- KScSeS (R3m): DFT-r2SCAN calculated minimum vertical gap between the valence and conduction bands 2.49 eV
- AgSeS<sub>2</sub>O<sub>8</sub> (C2/m): DFT-HSE06 calculated minimum vertical gap between the valence and conduction bands 1.87 eV